Computed values

[r2SCAN+rVV10] Si-substituted HfO₂ (monoclinic, P21/c) with a Si cation fraction of 9.38%, 0 GPa, Hf₂₉Si₃O₆₄ quasirandom supercell, single configuration (remark: not checked against measurements; the polar phase is strongly distorted; the monoclinic phase is strongly distorted): energy relative to the polar Pca21 phase = -34.7 meV per formula unit